DFT results

1. Al3As2Sb (space group Imm2), (100) surface, 10.3 Å film: MACE-MPA-0 (machine-learned potential) surface formation energy 0.6 J/m^2